First-principles data

Compound	Space group	Method	Relative energy E_rel (reference: P2 ordering) [meV atom⁻¹]
In2AlGaP2As2	P1	DFT (PBEsol)	5.606